DFT results

Compound, System, Theory, Remark, Activation energy of the reverse reaction starting from the adsorbed products [eV]
slab of Si(111) whose top-layer atoms are each capped with one F, "etch step (*Si)SiF3 + H2O(g) → *SiH + SiF3(OH)(g) (H2O breaking the last Si-Si back bond; once the site has reacted with 2 F2), 1.15 nm² supercell", HSE06-D3(BJ)//r2SCAN+rVV10, r2SCAN+rVV10 missed its lab check on barriers; an adsorbed atom starts beneath the surface; may include the relief of strain in an etched pit; other bonds change too, 2.11